Compound & Space group & Functional & Result \\
\hline
Cs2Sc2HfS6 & C2/m & r2SCAN+rVV10 & E_above_hull 0.0 meV per atom; E_coh 5.21 eV atom⁻¹; volumetric mass density 4.07 g cm⁻³; formation energy with SOC -2.014 eV atom⁻¹ \\
NaY3Te4 & Cmmm & r2SCAN+rVV10 & minimum sodium–tellurium bond distance d_min 3.08 Å; minimum yttrium–tellurium bond distance d_min 3.08 Å \\